DFT-PBEsol run on Ba₂TlNbO₆ (I4/m) finished: volume = 15 Å³ per atom
r2SCAN+SOC run on Zr3Sc3Ru2Pd4 (I4/mmm), -1.6% biaxial strain in the (110) plane finished: D(E) averaged from about 0.4 eV below to about 0.4 eV above EF = 0.640 states/eV per atom, E_strained − E_unstrained = 7.416 meV atom⁻¹, mean in-plane stress σ∥ (positive = tensile) = -4.123 GPa